With r2SCAN+rVV10, we obtain for the reaction BH3(g) + H* → BH2* + H2(g) (exchange with a surface group; the two bonds swap partners) at a surface Si atom on H-covered Si(001)-2×1, with one P atom just under the site (2.36 nm² cell) a length of the newly formed B-Si bond in the product of 1.94 Å.
Calculations on the reaction BH3(g) → BH2* + H* (dissociative adsorption) at the two atoms of the upper terrace's last dimer (bare Si and bare Si) on clean silicon (001) 2×1 surface with SB steps of the rebonded type (lateral cell area of 4.73 nm²) with r2SCAN+rVV10 (remark: the steps were kept buckled, though a level form with spins is lower in some methods) yield a length of the newly formed B-Si bond in the product of 1.95 Å and a length of the newly formed H-Si bond in the product of 1.50 Å.